Within HSE06, Mg_Ga near the SiO2/GaN heterointerface on the polar faces (3.5 Å into the GaN from interface 1, the Ga face, (0001), of GaN against SiO2) (remark: one site in one model; one charge is only metastable; this method missed its lab check) is found to have an ε(0/-1) − E_VBM, GaN of -0.09 eV.

Interstitial Pt in β-Si3N4 in P63/m (neutral, 1e20 defects/cm³) was studied in r2SCAN + T-matrix and Boltzmann transport (remark: this method missed its lab check; the change in the bonds probably reaches beyond the atoms calculated; this method makes the pure crystal's conductivity far too high), where its mean inverse phonon lifetime at 2 THz from defect-induced force-constant changes alone equals 0.21 ns⁻¹, its mean inverse phonon lifetime at 3 THz from defect-induced force-constant changes alone equals 3.3 ns⁻¹, its mean inverse phonon lifetime at 4 THz from defect-induced force-constant changes alone equals 8.1 ns⁻¹, its mean inverse phonon lifetime at 6 THz from defect-induced force-constant changes alone equals 90 ns⁻¹, its mean inverse phonon lifetime at 8 THz from defect-induced force-constant changes alone equals 80 ns⁻¹ and its mean inverse phonon lifetime at 12 THz from defect-induced force-constant changes alone equals 96 ns⁻¹.

wurtzite-type GaN with indium substituted on 16.7% of the cation sites ((0001) film at +3% biaxial strain, one quasi-random Ga40In8N48 cell, lowest unconstrained path found for polarization reversal in 48 formula units) was studied in LDA (remark: not checked against measurements), where its switching barrier Eb equals 100.6 meV per formula unit.

A Ga–Al defect pair (Ga_Hf–Al_Zr) in ordered Hf0.5Zr0.5O2 in Pc (polar orthorhombic phase, Hf and Zr in alternate (001) planes, charge -1, spin 1/2, about C1 symmetry, nucleus: Al with 6 O at 1.92 to 2.00 Å, part of the defect, 1.95 Å from the atom with the most spin) was studied in HSE06 (remark: this charge is never the stable one; the isotropic part lacks core polarization), where its aluminum-27 A-tensor principal value closest to zero equals -22.4 MHz, its intermediate-magnitude principal component of A(²⁷Al) equals -25.4 MHz and its largest-magnitude principal component of A(²⁷Al) equals -25.7 MHz.

Within HSE06 on r2SCAN geometries, an O atom (bonded to 3 In and 1 Ga at 1.98 to 2.47 Å) in a-In–Ga–Zn–O with cation ratio In:Ga:Zn = 3:1:1 (defect-free, quenched sample 7) (remark: such values missed their lab check; a learned potential made the glass; the sign means little, as η is near 1) is found to have an oxygen-17 quadrupolar coupling C_Q of 2.17 MHz.

A Ti–C defect pair (Ti_Hf–C_O) in o-HfO2 in Pca21 (charge +1, spin 1/2, on the O site with 3 Hf at a mean 2.10 Å, about C1 symmetry, nucleus: Ti with 6 O at 1.92 to 2.20 Å and 1 C at 1.94 Å, part of the defect, 1.94 Å from the atom with the most spin) was studied in r2SCAN on HSE06 geometries (remark: not checked against measurements; this charge is never the stable one; the electron may be partly the host's own), where its ⁴⁷Ti quadrupolar coupling constant equals -54.5 MHz.

Within r2SCAN, a Si dangling bond with back-bonds to two Si and one Ge near the interface between SiO2 and Si0.5Ge0.5(001) pseudomorphic to Si (0.8 Å into the Si0.5Ge0.5 from interface 2, total charge 0, reaction: Si-H + NH3 → Si-NH2 + H2) (remark: one path at one site in one model; may include a change elsewhere in the stack; only H's modes are counted; not checked against measurements) is found to have a forward-barrier shift from zero-point motion with hydrogen of -0.204 eV, a change in forward barrier height due to zero-point energy, deuterated of -0.144 eV, a zero-point energy correction to the reverse barrier for hydrogen of -0.063 eV, a zero-point energy correction to the reverse barrier for deuterium of -0.044 eV, a zero-point energy of the products minus that of the reactants, with hydrogen of -0.141 eV and a reaction ZPE change, products minus reactants, with D of -0.100 eV.

Within PBEsol, Y_Al in a-Al2O3 between ruthenium electrodes with (0001) surfaces (2.4 Å from the electrode's outer plane at interface 1, at a site bonded to 3 O + 2 Ru, 10.5×10¹³ per cm²) (remark: one site in one model; only its sign was checked against measurements) is found to have a shift in electron barrier height (positive if the EWF increases) of -0.02 eV.

A C atom (bonded to 3 H and N; one of 4 alike) of intact adsorbed Hf(NEtMe)4 on bare Mo(110) surface (coverage 0.65 per nm²) was studied in PBEsol ΔSCF on r2SCAN+rVV10 geometries (remark: not checked against measurements), where its core-level C 1s binding-energy shift (relative to C bonded to 3 H and N in gaseous Hf(NEtMe)4, a mean over 4 such atoms, after adding the adsorbate-free surface's work function) equals -0.54 eV.

Within G0W0@ωB97X-D3(BJ)//ωB97X-D3(BJ), gaseous In(OAc)3 (name: tris(acetato)indium) (remark: not checked against measurements) is found to have a negative of the energy of occupied level 14 relative to vacuum, counted from the highest, degenerate levels grouped of 24.8 eV, a negative of the energy of occupied level 15 relative to vacuum, counted from the highest, degenerate levels grouped of 24.9 eV, a negative of the energy of occupied level 16 relative to vacuum, counted from the highest, degenerate levels grouped of 30.4 eV, a negative of the energy of occupied level 17 relative to vacuum, counted from the highest, degenerate levels grouped of 33.1 eV and a negative of the energy of occupied level 18 relative to vacuum, counted from the highest, degenerate levels grouped of 33.5 eV.

Si2H6 decomposition (Si2H6* → 2 SiH3*) on Si-terminated tetragonal MoSi2(112) predosed with 4.8 Cl per nm² (1.24 nm² cell) was studied in optB88-vdW//rev-vdW-DF2 (remark: not checked against measurements; the surface itself rearranges; the layer rearranges into a higher form than its reference, and a lower one may exist), where its reaction energy for separately adsorbed reactants and products equals -0.43 eV.

An O atom (neighbours In at 2.01 Å (which has 5 O), In at 2.08 Å (5 O), In at 2.13 Å (6 O); 3.47 Å from the defect) at an O vacancy holding one H (charge +1; as H on metal; the missing O was bonded to 2 In and 1 Zn; nearest metals Zn at 1.8 Å, In at 2.1 Å, In at 2.6 Å, In at 3.7 Å and Zn at 3.8 Å) in amorphous In-Zn oxide (In:Zn = 2:1) was studied in HSE06 ΔSCF on r2SCAN geometries (remark: not checked against measurements; a learned potential made the glass; includes a lasting rearrangement of the glass; without the cell's charged background, about 0.2 eV higher per unit of positive charge), where its O 1s chemical shift in binding energy, referenced to the average of all O sites in the defect-free film equals 0.03 eV.

Within HSE06-D3(BJ)//r2SCAN+rVV10, the etch step PF3(g) → F (on 2 Ga) + PF2 (on 1 Ga and 1 O), with the surface's Ga-O parted (PF3 breaking its P-F bond) on pristine β-Ga2O3(010) (1.37 nm² cell) (remark: the surface is metastable, as it has a lower form) is found to have a calculated HOMO–LUMO gap of the thin slab before the step, including surface states of 3.06 eV, a slab HOMO energy vs. vacuum before the reaction step of -7.21 eV, a pre-reaction lowest unoccupied energy level of the slab with respect to vacuum of -4.16 eV and a calculated thin-slab energy gap with the products still on the surface, taking surface states into account of 3.06 eV.

an O vacancy near the interface of nitrided SiO2 on 4H-SiC(11-20) (2.6 Å into the amorphous SiO2 from interface 1, at a site bonded to 2 Si) was studied in HSE06 (remark: one site in one model; a metastable level; its rebonding leaves an atom further out short of a bond; not converged with the cell's size; a charge may be bound only by the small cell; this method missed its lab check), where its thermodynamic transition level ε(+2/+1) relative to the 4H-SiC valence band maximum equals 0.91 eV, its thermodynamic charge-transition level ε(+2/+1) below the conduction-band minimum of 4H-SiC equals 2.23 eV, its (+2/+1) charge transition level above the VBM of amorphous SiO2 equals 3.46 eV and its E_CBM(a-SiO2) − ε(+2/+1) equals 4.02 eV.

N on O's site next to interstitial Cu in α-Al2O3 in R-3c (charge +1, spin 1/2, about C1 symmetry, nucleus: Cu with 1 N at 1.90 Å, 5 O at 1.96 to 2.05 Å and 2 Al at 2.22 to 2.25 Å, part of the defect and with the most spin) was studied in r2SCAN on HSE06 geometries (remark: not checked against measurements), where its ⁶³Cu NQCC (eQV_zz/h) equals -79.8 MHz.

Within rev-vdW-DF2, SiCl3OCH(CH3)2(ads) → SiCl2OCH(CH3)2(ads) + Cl(ads) on Ti5Si3(0001) with mixed Si/Ti termination (remark: the program warned about an electronic state; an earlier saddle may be higher; further bonds break past the saddle) is found to have a dTS(Si-Cl), breaking bond of 2.99 Å, a ν_imag of the transition state (magnitude, slab frozen) of 105 cm-1, a total net Bader charge of the adsorbed species in the TS geometry of -1.39 e and a zero-point vibrational energy correction to the forward reaction barrier of -0.01 eV.